Simulation summary

Formula & Space group & Case & Method & Remark & Result \\
\hline
KLaPo$_{2}$ & P6$_{3}$/mmc, hexagonal & - & PBEsol+SOC & - & electron effective mass 0.50 m_e \\
NbRuAl & Cmcm, orthorhombic & - & DFT (r2SCAN) & - & formation energy -0.5 eV/atom \\
K$_{2}$CdSnS$_{4}$ & C2, monoclinic & -0.8% uniaxial strain parallel to [010] & DFT (r2SCAN) & without LO-TO splitting & highest zone-center phonon 351 cm-1 \\
WMo3SSe7 & P3m1 & at 4.5 GPa & r2SCAN+D3(BJ) & - & change in volume -7.114 % \\